Calculated properties

| formula | space group | case | theory | remark | result | expt. |
|---|---|---|---|---|---|---|
| hexagonal TaMoS$_2$Se$_2$ | P-6m2, No. 187 | +1.5% uniaxial strain along [1-100] | PBE+D3(BJ) | - | density of states within about 0.2 eV of the Fermi level 0.448 states/eV per atom; energy relative to the unstrained cell 2.326 meV/atom; uniaxial stress, positive in tension 2.595 GPa | - |
| Li4TaBiNb2O12 | R3 | -3% uniaxial strain along [0001] | PBE0@PBE | - | calculated smallest direct gap 4.551 eV | - |
| Co7Cu3 | Amm2 | - | PBEsol | - | formation energy 0.09 eV/atom | - |
| rhombohedral LuTeF | R-3m, No. 166 | - | WC | - | volume 22.6 Å³/atom | - |
| Nb4CN3 | C2/m | C2/m order | PBE | - | density of states within about 0.4 eV of the Fermi level 0.332 states/eV per atom; energy relative to the Pmm2 order -3.030 meV/atom | - |
| Ag8SbAs3 | Amm2 | on the lattice of Cu8SbAs3 | PBE | - | mean distance to the nearest neighbour 2.453 Å; mean distance from the Ag site to its first shell of neighbours 2.681 Å | - |
| tetragonal Hf$_3$GeO$_8$ | P-4m2, No. 115 | - | SCAN | - | calculated smallest direct gap 1.535 eV | - |
| WSTe | - | two-dimensional crystal | HSE06+D3(BJ) | doubtful | ionization energy 5.59 eV | - |
| B1 thallium chloride | - | - | PBEsol | - | mean electron effective mass 0.32 m_e | TlCl (CsCl structure, Pm-3m): electron mass = 0.56 m_e (polaron mass, R point) |
| hexagonal Mo$_2$GaC | P6$_3$/mmc, No. 194 | on the lattice of Nb2GaC | LDA | - | calculated band gap 0.00 eV | unstrained Mo2GaC (MAX phase, P63/mmc): band gap = 0 eV (a metal, no gap) |
| Co4ZnPb | P-6m2 | - | PET-OMat-S (machine-learned potential) | - | bulk modulus 127 GPa | - |
| monoclinic GeSc$_2$Se$_2$Te$_2$ | C2, No. 5 | Imm2 order | r2SCAN0 | - | calculated band gap 1.79 eV | - |